O_i near the SiO2/4H-SiC(1-100) interface (located 0.1 Å inside the amorphous SiO2 layer from interface 2, coordinated by 1 C + 2 Si at charge +2 and by 2 Si at charge -2) was studied in TASK (remark: one site in one model; a metastable level in HSE06; its rebonding leaves an atom further out short of a bond; its depth differs with its charge; the same calculation in HSE06 missed its lab check), where its Et − Ev (0/-1), 4H-SiC equals 2.61 eV and its Et − Ev (-1/-2), 4H-SiC equals 1.18 eV.

Within r²SCAN, Cl added to a threefold-coordinated C atom (bonded to three Si) near the 4H-SiC(0001)–Al2O3 interface (1.1 Å from the Al2O3/4H-SiC(000-1) C-face interface (interface 2), on the 4H-SiC side) (remark: one site in one model; one charge is only metastable; a lower structure may be missing; the passivant also bonds to other atoms; the passivant doesn't stay bonded at the defect; the defect moves or rebonds away from this site; its depth differs with its charge; the same calculation in HSE06 missed its lab check) is found to have an Et − Ev (0/-1), 4H-SiC of -0.01 eV.